First-principles data

At the DFT (r2SCAN) level, Cr<sub>2</sub>MnSe<sub>2</sub>S<sub>2</sub> [#216] shows an average spin moment m<sub>s</sub> per Cr site including the moments it induces of 3 Bohr magnetons. According to DFT (r2SCAN), the lanthanum yttrium silicide La<sub>2</sub>Y<sub>3</sub>Si<sub>4</sub> [#14] has an average spin moment m<sub>s</sub> per La site including the moments it induces of 0.26 Bohr magnetons.